clean NiSi(010) slab (Miller indices referred to the Pnma cell with b shortest), surface Si atom (bonded to 4 Ni and Si, and to F of the adsorbate; 0.1 Å above the adsorbate-free surface's top heavy atom) beside adsorbed atomic F, surface coverage 0.89 nm⁻²; PBEsol ΔSCF on r2SCAN+rVV10 geometries (remark: its lab check passed, but had no case like this; the thin slab distorts; the surface is metastable, as it has a lower form); core-level Si 2p3/2 binding energy (from the Fermi level, calibrated to one measured line): 100.20 eV; core-level Si 2p3/2 binding-energy shift (relative to the substrate's own line): 0.43 eV
amorphous TiO<sub>2</sub> surface with an OH density of 4.1 nm⁻², reaction O-H* + Ru(EtCp)2 → O-Ru(EtCp)* + EtCpH (Ru(EtCp)2 = bis(ethylcyclopentadienyl)ruthenium), 10 Pa gas pressure, 1.46 nm² cell; transition-state theory on r2SCAN+rVV10 (remark: not checked against measurements; one patch of a glass that a learned potential made); Arrhenius activation energy of desorption of the gaseous product (250 °C): 1.28 eV; log10 of the prefactor of desorption of the gaseous product in s⁻¹ (250 °C): 18.3; log10 of the rate constant of desorption of the gaseous product in s⁻¹ (250 °C): 5.9
gaseous HfOCl⁺, singlet, cation of: chlorooxohafnium; ωB97X-D3(BJ); harmonic wavenumber (mode 1 of 3 in ascending order): 196 cm-1; harmonic wavenumber (mode 2 of 3 in ascending order): 441 cm-1; harmonic wavenumber (mode 3 of 3 in ascending order): 1039 cm-1
C [Fd-3m], interstitial B, neutral, 1 unpaired electron; PBEsol (remark: from a small supercell, whose images affect the defect strongly); on-site force constant of B (softest direction): 26.9 eV/Å²; on-site force constant of B (intermediate direction): 33.9 eV/Å²; on-site force constant of B (stiffest direction): 40.7 eV/Å²
the aqueous cleavage of the Ge-N bond of Ge(OH)3-NH2 (a cluster model of the oxidised surface of a nitride of Ge) by acid hydrolysis with H3O⁺, 3 further explicit waters, etchant at 1 mol/L, associative path; ωB97M-V/SMD//B3LYP-D4 (remark: this method missed its lab check); Gibbs energy barrier at 25 °C (largest rise from the reactants or any minimum reached first): 48.2 kJ/mol; log10 of the Eyring rate per bond in s⁻¹ (25 °C, 1 mol/L of etchant): 4.4; log10 of the second-order Eyring rate constant per bond in L mol⁻¹ s⁻¹ (25 °C, dilute limit): 8.9
non-crystalline In-Zn oxide of metal composition In:Zn = 1:1, Zn atom (bonded to 4 O; 3.39 Å from the defect) at an O vacancy (charge 0; the missing O was bonded to 3 In and 1 Zn; nearest metals In at 2.0 Å, In at 2.4 Å, Zn at 2.6 Å, In at 2.8 Å and Zn at 3.4 Å); LAK on r2SCAN geometries (remark: such values missed their lab check; a learned potential made the glass); quadrupole coupling C_Q of ⁶⁷Zn: 50.7 MHz
CH<sub>2</sub>CO_ads on molybdenum (321); detailed balance with unit sticking on r2SCAN+rVV10//rev-vdW-DF2 (remark: the same calculation in rev-vdW-DF2 missed its lab check on binding energies); log10 of the desorption rate constant in s⁻¹ (200 °C): -16.9; log10 of the desorption rate constant in s⁻¹ (300 °C): -10.8; log10 of the desorption rate constant in s⁻¹ (400 °C): -6.6
gaseous 1,3,5-C6H3F3, name: 1,3,5-trifluorobenzene; PBE0-D3(BJ)//ωB97X-D3(BJ) (remark: this method's mean absolute error is over its lab check's limit; the ion is at best metastable); adiabatic electron affinity: -0.52 eV
amorphous HfO2 with 6.7 OH per nm², after adsorbing 6.7 HCl per nm², 1.20 nm² cell; r2SCAN+rVV10 (remark: a rebuilt layer, which a real surface needn't reach; one patch of a glass that a learned potential made); shift of the vacuum level from the unmodified surface (against the potential deep in the slab): 1.58 eV
Al(CH<sub>3</sub>)<sub>2</sub>Cl* + CuCl* -> Al(CH<sub>3</sub>)<sub>2</sub>Cl<sub>2</sub>* + Cu* on Al-terminated θ-CuAl<sub>2</sub> (001); RPBE//rev-vdW-DF2 (remark: further bonds break past the saddle); activation barrier from the separately adsorbed reactants: 0.73 eV
free-standing (011) slab of polar orthorhombic (Pca21) Hf<sub>0.5</sub>Zr<sub>0.5</sub>O<sub>2</sub> with 6 cation layers, c-axis polarization, alternating hafnium and zirconium planes, uptake of 3 H<sub>2</sub>O per face, negative face gaining 1 H⁺ from the positive face, both per 37 Å² cell; one-shot HSE06 on r2SCAN+rVV10 orbitals and geometries (remark: not checked against measurements; some molecules are loosely bound and turn easily; sensitive to the arrangement of H; the k-mesh can miss a band edge); electron affinity (from the bulk band edge, polarization's positive face): 1.40 eV; electron affinity (from the bulk band edge, polarization's negative face): 1.69 eV
gas-phase dissociative electron attachment e⁻ + PH2(iPr) → PH(iPr) + H⁻; B2GP-PLYP-D3(BJ)//ωB97X-D3(BJ) (remark: not checked against measurements); thermochemical threshold energy at 0 K: 2.83 eV